Computed values

LDA gives Pt2Co3Re3 [P-6m2] (+2.25% shear strain between [11-20] and [0001]) a net magnetic moment of 0.3 μB per atom.
PBEsol predicts that La2FeAlO6 [P4/mmm] (at 20 GPa) (remark: doubtful) has a net magnetic moment of 0.2 μB per atom.
PBE gives Ni4V4NbP4 [I4/m] a net magnetic moment of 0.0 μB per atom.
HSE06 gives Zr2TiSe6 [Immm] a net magnetic moment of 0.1 μB per atom.
r2SCAN predicts that wolframite-type nickel tungsten oxide (-1.5% biaxial strain in the (001) plane) has a net magnetic moment of 0.3 μB per atom.
WC gives RuZrSr2O6 [C2/m] (-2.4% uniaxial strain along [001], other dimensions held) a net magnetic moment of 0.2 μB per atom.
PBE gives NiFeCa2O6 [P4/mmm] a net magnetic moment of 0.4 μB per atom.
LDA gives FeRbH4 [P4/mmm] (remark: not the ground state) a net magnetic moment of 0.0 μB per atom.
LDA gives Fe3Mo3Ge2 [Pmmm] a net magnetic moment of 0.7 μB per atom.
RPBE predicts that Pt2Co2Fe [I4/mmm] has a net magnetic moment of 1.4 μB per atom.
PBE gives Sn2Cu2CeLa [P-3m1] a net magnetic moment of 0.1 μB per atom.
PBEsol gives AgCoMo6 [Pm-3] (-0.8% biaxial strain in the (001) plane) a net magnetic moment of 0.1 μB per atom.
rev-vdW-DF2 predicts that ordered ReSe0.5Te1.5 [P3m1] (on the lattice of W2SeTe3) has a net magnetic moment of 0.1 μB per atom.
PBE+U gives V2CoFeO6 [P-1] a net magnetic moment of 0.1 μB per atom.
PBEsol predicts that Cu3MgO4 [Amm2] has a net magnetic moment of 0.1 μB per atom.
TPSS gives BiFeSrBaO6 [F-43m] (remark: not the ground state) a net magnetic moment of 0.3 μB per atom.